Calculated properties

r2SCAN run on Ge in Si(001) under −3% strain exposed to Sb at Δμ_Sb = −0.57 eV finished: surface free energy = 0.985 J/m^2, chemical potential for surface clearing = -0.983 eV, distance in Δμ to the closest phase boundary = 0.41 eV
Our DFT code (r2SCAN) run on B in Ge(001) under −1% strain exposed to Cl at Δμ_Cl = −0.04 eV finished: surface free energy = 0.269 J/m^2, average surface stress τ_avg = 0.0290 N/m, distance in Δμ to the closest phase boundary = 0.76 eV, energy of segregation = 0.316 eV
VASP (PBE) run on Ge in Si(001) under −2% strain exposed to As at Δμ_As = −0.3 eV finished: surface free energy = 0.603 J/m^2, chemical potential for surface clearing = -0.886 eV, average surface stress τ_avg = 1.55 N/m, distance in Δμ to the closest phase boundary = 0.59 eV, energy of segregation = -0.0704 eV